DFT results

- ReGa2N3 (P63/mmc): r2SCAN meta-GGA magnetic moment 0.0 Bohr magnetons per atom
- Fe3Al3Ge4 (Im-3m): r2SCAN meta-GGA magnetic moment 0.0 Bohr magnetons per atom